DFT results

| crystal | symmetry | system | functional | result |
|---|---|---|---|---|
| B2NP | P-4m2 | +1.5% uniaxial strain along [001] | DFT (PBEsol) | G_VRH 211.3 GPa; modulus of elasticity (Hill average) 481.9 GPa; c11 512.6 GPa; c12 35.40 GPa; c13 104.0 GPa |
| Al2BP3 | I-4m2 | - | DFT (PBEsol) | lattice parameter along the a axis 3.593 angstrom; unit-cell edge length c 16.02 angstrom; ρ 2.533 g cm⁻³; average nearest-neighbor distance 2.200 angstrom |
| hcp zinc metal | P63/mmc | pressure: 20 GPa | BLYP | ρ0λ within the basal plane 10.24 10⁻¹⁶ Ω m²; ρλ along the c-axis 6.472 10⁻¹⁶ Ω m² |
| rutile tin(IV) oxide | P42/mnm | (001) in-plane biaxial strain of -1.5% | r2SCAN+D3(BJ) | strain energy 6.269 meV per atom; ⟨σ∥⟩ (tension positive) -5.253 GPa |